formula	symmetry	system	functional	remark	maximum binding energy among the configurations examined (attraction positive) [eV]
Cu	Fm-3m	Mo-F pair (Mo on Cu's site and F on Cu's site), 108-site supercell	PBEsol on rescaled r2SCAN geometries	the same calculation in r2SCAN missed its lab check on indium's pairs in Cu and Ag	0.230